First-principles data

crystal; functional; calculated minimum direct band gap [eV]
2H-WTe₂; LDA; 0.989